Crystal  Symmetry  Method  Formation energy [eV/atom]
Cs₂AgSbCl₆  No. 123  r2SCAN+rVV10  -1.56
Mg₂Hg₄Si₃Te₁₁  No. 1  r²SCAN  -0.27